excess Ir atom in non-crystalline Na₂Si₂O₅, charge 0, mean over cells' lowest sites by PBEsol on r2SCAN geometries (remark: not checked against measurements; a learned potential made the glass) => dissolution energy relative to bulk Ir 4.28 eV, incorporation energy relative to an isolated Ir atom -4.10 eV
an extra Zn atom in amorphous Na2Si2O5, charge +2, Fermi level at mid-gap, mean over cells' lowest sites by PBEsol on r2SCAN geometries (remark: not checked against measurements; a learned potential made the glass) => dissolution energy relative to bulk Zn 0.29 eV, incorporation energy relative to an isolated Zn atom -1.29 eV
titanium silicide (TiSi₂) (space group Cmcm), substitutional tungsten impurity at the titanium site (W_Ti) by PBEsol on r2SCAN geometries (remark: not checked against measurements) => dissolution energy of W with elemental bulk W and Ti as reference states 1.83 eV
excess Ta atom in non-crystalline SiO₂, charge +2, Fermi level at mid-gap, mean over cells' lowest sites by r2SCAN+rVV10 on r2SCAN geometries (remark: not checked against measurements; a learned potential made the glass) => dissolution energy relative to bulk Ta 4.38 eV, incorporation energy relative to an isolated Ta atom -3.93 eV
Ti₂CN (space group I4₁/amd), substitutional beryllium impurity at the carbon site (Be_C), an ordered alloy by PBEsol on r2SCAN geometries (remark: not checked against measurements) => defect formation energy of dissolved Be, carbon chemical potential from diamond, Be from its bulk 3.02 eV
Ni-Al compound NiAl (space group Pm3̄m), substitutional rhenium impurity at the aluminum site (Re_Al), rich limits set by the pure elements or spontaneous vacancies, ignoring other compounds by optB86b-vdW on r2SCAN geometries (remark: not checked against measurements) => Re impurity formation energy in the Ni-rich limit, referenced to bulk Re 1.32 eV, Re impurity formation energy in the Al-rich limit, referenced to bulk Re 2.38 eV
iridium silicide (IrSi) (space group Pnma), substitutional beryllium impurity at the iridium site (Be_Ir) by RPBE on r2SCAN geometries (remark: not checked against measurements) => dissolution energy of Be with elemental bulk Be and Ir as reference states 0.93 eV
molybdenum phosphide (MoP) (space group P6̄m2), substitutional rhodium impurity at the molybdenum site (Rh_Mo), rich limits set by the pure elements or spontaneous vacancies, ignoring other compounds by optB86b-vdW on r2SCAN geometries (remark: not checked against measurements) => Rh impurity formation energy in the Mo-rich limit, referenced to bulk Rh 1.15 eV, Rh impurity formation energy in the P-rich limit, referenced to bulk Rh -0.22 eV